Simulation summary

We ran DFT (r2SCAN) on Ag2CuAsS4 (space group Pc) and found that its formation enthalpy is -0.19 eV/atom.

When BiAlTeO6 (space group Pna2_1) is calculated with hybrid DFT (HSE06), the formation enthalpy is -1.62 eV/atom.

When TlIn2Bi2 (space group P-3m1) is calculated with r2SCAN+rVV10, the formation enthalpy is 0.00 eV/atom.

When Zr4C3O (space group Pm-3m) is calculated with DFT (r2SCAN), the formation enthalpy is -1.49 eV/atom.

We ran DFT (r2SCAN) on LaLu5Ru2Rh2 (space group P4/mmm) and found that its formation enthalpy is -0.64 eV/atom.

When ScCrSe2S (space group P-1) is calculated with DFT (r2SCAN), the formation enthalpy is -1.40 eV/atom.

When NaMg4GaP4 (space group C2/m) is calculated with LAK, the formation enthalpy is -0.69 eV/atom.

When LaRh2Si2 (space group I4/mmm) is calculated with DFT (r2SCAN), the formation enthalpy is -1.12 eV/atom.

We ran rev-vdW-DF2 on ThSnTe4 (space group Cmc21) and found that its formation enthalpy is -0.70 eV/atom.

When NaBa2BiO (space group P4/mmm) is calculated with r2SCAN+rVV10, the formation enthalpy is -1.70 eV/atom.

When Ca3NiPt2Cd3 (space group P-62m) is calculated with DFT (r2SCAN), the formation enthalpy is -0.60 eV/atom.

We ran DFT (r2SCAN) on orthorhombic perovskite ErRhO3 and found that its formation enthalpy is -2.49 eV/atom.